Simulation summary

formula  symmetry  case  theory  remark  result
MnRuAs2P2  P2/m  1 + 1 superlattice  r2SCAN  -  nearest-neighbor distance averaged over all atoms 2.348 Å; conventional unit-cell parameter β 91.12 degrees; average distance from P to its 4 nearest neighbors 2.372 Å
CoNiAu2Cu2In2  P-4m2  1 + 1 superlattice  r2SCAN  not the ground state; doubtful: differences from other cells or methods may come from unequal k-meshes, smearings or other settings  nearest-neighbor distance averaged over all atoms 2.694 Å; lattice parameter a 4.153 Å; c-axis length 6.986 Å; average distance from Ni to its 14 nearest neighbors 2.879 Å; average distance from Co to its 14 nearest neighbors 2.898 Å
Mg2Cd4AlGa  Amm2  1 + 1 superlattice  PBEsol  doubtful: differences from other cells or methods may come from unequal k-meshes, smearings or other settings  nearest-neighbor distance averaged over all atoms 2.890 Å; lattice parameter a 9.056 Å; lattice parameter b 3.227 Å; c-axis length 10.98 Å; average distance from Ga to its 11 nearest neighbors 2.965 Å; average distance from Al to its 11 nearest neighbors 2.968 Å
Ag4Au2InSn  P3m1  2 + 2 superlattice  r2SCAN  doubtful: differences from other cells or methods may come from unequal k-meshes, smearings or other settings  nearest-neighbor distance averaged over all atoms 2.909 Å; lattice parameter a 3.055 Å; c-axis length 38.02 Å; average distance from In to its 12 nearest neighbors 3.011 Å
TiCo3  I4/mmm  -  PBEsol  doubtful  nearest-neighbor distance averaged over all atoms 2.476 Å; c-axis length 14.17 Å
Ba2FeRuO6  Fm-3m  -  HSE06  doubtful: two programs disagree under PBEsol  nearest-neighbor distance averaged over all atoms 2.142 Å
AgAu  P4/nmm  4 + 4 superlattice  r2SCAN  doubtful: the cells may differ in a second way, such as a distortion that only some of them made, so their differences needn't come from the stated change  nearest-neighbor distance averaged over all atoms 2.846 Å; lattice parameter a 3.422 Å; c-axis length 12.02 Å; average distance from Au to its 8 nearest neighbors 2.850 Å; average distance from Ag to its 8 nearest neighbors 2.847 Å
TaTiCo6  P4/nmm  2 + 2 superlattice  PBEsol  doubtful  nearest-neighbor distance averaged over all atoms 2.508 Å; c-axis length 14.34 Å; average distance from Ti to its 12 nearest neighbors 2.522 Å
TlInSb4  P6/mmm  2 + 2 superlattice  r2SCAN  doubtful: the k-mesh, or the interpolation on it, may be too coarse  nearest-neighbor distance averaged over all atoms 3.122 Å; lattice parameter a 5.602 Å; c-axis length 12.58 Å; average distance from Tl to its 14 nearest neighbors 3.544 Å; average distance from In to its 14 nearest neighbors 3.521 Å
Ga2S2Te  I4_1md  -  HSE06  doubtful: two programs disagree under PBEsol  nearest-neighbor distance averaged over all atoms 2.349 Å